CsRb5OTe2 in Cm by r2SCAN -> average distance from Cs to the nearest atom 2.801 Å, average distance from Rb to the nearest atom 2.743 Å
Cs4Rb2OTe2 in C2/m, #12 by r2SCAN -> average distance from Cs to the nearest atom 2.831 Å, average distance from Rb to the nearest atom 2.806 Å